- TaSi2 (space group P6222), off-center H on Si's site: DFT-r2SCAN (remark: not checked against measurements) formation energy relative to the most stable H site in the extreme Ta-rich limit, where a native defect has zero formation energy 0.00 eV, formation energy relative to the most stable H site in the extreme Si-rich limit, where a native defect has zero formation energy 2.50 eV, relative formation energy of H (most stable site = 0) at chemical potentials midway between the two limits 0.91 eV
- bare Cu(111), ordered monolayer of the thiol C12H23F3S (R-SH → RS* + ½ H2, R = 12,12,12-trifluorododecyl): rev-vdW-DF2 (remark: not checked against measurements; without the metal adatoms that real thiolates bind; a small difference, which magnifies errors) reaction energy per additional molecule as coverage goes from 3.04 to 3.64 nm⁻² (negative if favourable) -1.9 eV, reaction energy per additional molecule as coverage goes from 3.64 to 4.55 nm⁻² (negative if favourable) -2.1 eV
- YAG (Al₅O₁₂Y₃) (space group Ia3̄d, cubic), Ta_{Al} defect, lattice site of multiplicity 16 and Wyckoff letter a, bonded to 6 O, bond lengths averaging 1.92 Å: DD-RSH-CAM highest stable charge state 2 e
- monoclinic HfO2 (space group P21/c), Zr on Hf's site next to a vacancy of O, on the O site with 4 Hf neighbours at a mean 2.20 Å, net spin 1 μB at charge +1 and 0 μB at charge 0, in a metastable form at charge +1: HISS (remark: such values missed their lab check) PL band width W(0 K) for electron capture by the +1 state 0.49 eV